DFT results

compound & space group & system & theory & remark & result \\
\hline
lithium zinc thiophosphate & No. 82 & neutral Zn antisite on the P site, calculated in a cell of 35 atoms & GGA-PBEsol & - & total magnetic moment per cell 2.999 μB; maximum local spin moment 0.325 μB \\
BaSrS2O6 & Pm & Bi substituting for S (site 2 of 2), 12.5% Bi & DFT-LDA & doubtful & total magnetic moment per cell 0.989 μB \\
alpha-gallium nitride & - & Zn substituting for Ga, 25% Zn doping & TASK & doubtful: the moment doesn't fit the electron count, so bands are partly filled on this k-mesh & total magnetic moment per cell 0.745 μB; maximum local spin moment 0.263 μB \\
TiGeO$_{4}$ & No. 15 & Nb substituting for Ti, 1 of 4 replaced & r²SCAN & - & total magnetic moment per cell 1.001 μB; maximum local spin moment 0.387 μB \\
PbZr$_{3}$O$_{4}$F$_{6}$ & No. 225 & neutral O self-interstitial, calculated in a cell of 28 atoms & GGA-PBE & doubtful: the moment doesn't fit the electron count, so bands are partly filled on this k-mesh & total magnetic moment per cell 1.842 μB; maximum local spin moment 1.439 μB \\
α-tin monosulfide & No. 62 & Ga substituting for Sn, 6.25% Ga doping & rev-vdW-DF2 & doubtful & total magnetic moment per cell 0.333 μB; maximum local spin moment 0.086 μB \\
In$_{2}$SeS & No. 187 & As substituting for Se, 1 of 8 replaced & PBE+D3(BJ) & doubtful: the moment doesn't fit the electron count, so bands are partly filled on this k-mesh & total magnetic moment per cell 0.555 μB; maximum local spin moment 0.055 μB \\
silica & No. 119 & Ag substituting for Si (site 1 of 2), 10% Ag doping & GGA-PBEsol & - & total magnetic moment per cell 1 μB; maximum local spin moment 0.139 μB \\
Sn2SeTe & R-3m & neutral Te vacancy, 28-atom cell & PW91 & doubtful & total magnetic moment per cell 0.015 μB \\
SnSi$_{5}$C$_{6}$ & No. 156 & neutral Si vacancy (site 3 of 5), calculated in a cell of 48 atoms & GGA-PBE & doubtful & total magnetic moment per cell 0.249 μB; maximum local spin moment 0.185 μB \\
HfTi$_{3}$O$_{8}$ & No. 65 & neutral Ti vacancy (site 2 of 2), calculated in a cell of 24 atoms & GGA-PBEsol & doubtful: the moment doesn't fit the electron count, so bands are partly filled on this k-mesh & total magnetic moment per cell 3.656 μB; maximum local spin moment 0.343 μB \\
Mg$_{2}$SSe & No. 166 & neutral Mg vacancy, calculated in a cell of 28 atoms & r²SCAN & doubtful & total magnetic moment per cell 0.249 μB; maximum local spin moment 0.035 μB \\